Simulation summary

compound  symmetry  case  functional  remark  result
amorphous Si3N4 with 4.3 NH2 and 4.3 NH per nm²  -  reaction C2H2N3* + H* → triazole at a full inhibitor layer of 1,2,4-triazole (bound by triazole + NH2* → C2H2N3* + NH3; 3.4 per nm²), 1.16 nm² cell  transition-state theory on HSE06-D3(BJ)//r2SCAN+rVV10  r2SCAN+rVV10 missed its lab check on layers' densities and losses; a higher saddle may lie on the way; its edge-sharing tetrahedra may be unusually reactive; one patch of a glass that a learned potential made; the loss may only thin the layer; the slab has a lower form  log10 of the net rate per site in s⁻¹ at 150 °C, ignoring competing reactions -27.4; log10 of the net rate per site in s⁻¹ at 250 °C, ignoring competing reactions -18.8; log10 of the net rate per site in s⁻¹ at 350 °C, ignoring competing reactions -13.0; log10 of the net rate per site in s⁻¹ at 450 °C, ignoring competing reactions -8.8
a-InGaZnO (In:Ga:Zn = 4:2:3)  -  O atom (bonded to 3 In; 3.45 Å from the defect) at an O vacancy (charge 0; the missing O was bonded to 2 In, 1 Ga and 1 Zn; nearest metals In at 1.7 Å, Zn at 1.9 Å, In at 2.5 Å, Ga at 2.6 Å and Zn at 3.5 Å)  r2SCAN  not checked against measurements; a learned potential made the glass; it may ionize in a larger cell; with the core hole its sign may differ  initial-state ΔBE(O 1s) vs. the O mean in the defect-free film -0.66 eV; initial-state O 1s core-level shift (CLS) from the same atom's binding energy in the pristine structure -0.29 eV
cubic CoSi2  No. 225  solute W atoms, rich conditions defined by equilibrium with the elemental solids or by vacancy formation energies falling to zero, other intermetallic or compound phases disregarded  PBEsol on r2SCAN geometries  not checked against measurements  Q_int (equilibrium, Co-rich, from the most stable site) 3.47 eV; Q_int (equilibrium, Si-rich, from the most stable site) 3.04 eV
monoclinic HfO2  No. 14  complex formed by Al substituting for Hf and N substituting for O, charge -1, spin 1/2, on the O site with 3 Hf at a mean 2.08 Å, about C1 symmetry, nucleus: N with 1 Al at 1.99 Å and 2 Hf at 2.17 to 2.20 Å, part of the defect and with the most spin  HSE06  this charge is never the stable one  integrated p spin density inside the atomic PAW sphere 0.528 electrons
gas-phase dissociative electron attachment e⁻ + ScCl3(NHMe2) → ScCl2(NHMe2)⁻ + Cl  -  -  ωB97M-V//ωB97X-D3(BJ)  not checked against measurements; a ground state's spin is unsure; spin-contaminated  reaction threshold energy from thermochemistry at 0 K 5.06 eV
orthorhombic antipolar Hf0.5Zr0.5O2 (space group No. 61, Pbca) containing erbium on 6.25% of its cation sites and charge-balancing oxygen vacancies on 1.56% of its O sites  -  fully relaxed Hf15Zr15Er2O63 supercell, one special quasi-random structure  r2SCAN  not checked against measurements; 4f levels left out  computed bandgap energy (counting any defect levels) 4.0 eV
decomposition of adsorbed cyclo[CH2CH2CH2CHCHCH] to adsorbed 1,3-cyclohexadiene and adsorbed H on Cu(111)  -  chd: 1,3-cyclohexadiene  optB88-vdW//rev-vdW-DF2  not checked against measurements  reaction energy for separately adsorbed reactants and products 0.29 eV
isolated Pt adatom on clean, distorted cubic TaN(100)  -  before reaction with the surface  r2SCAN+rVV10  this method missed its lab check; the program warned about an electronic state; the slab's magnetism may be an artefact; a soft, vacancy-free slab, unlike the real crystal  adatom adsorption energy vs. free atom, sign chosen so that positive means bound 5.03 eV